Calculated properties

Crystal, Case, Method, Remark, Energy of the segregated solute minus that of the solute on a substitutional site in bulk Si [eV]
As substituting for Si at the Σ13 (510)[001] symmetric tilt grain boundary in diamond-cubic Si, "substituting for Si 3.8 Å from the boundary plane, charge +1, one solute atom per 1.51 nm²", r2SCAN meta-GGA, not checked against measurements; no finite-size charge correction, -0.04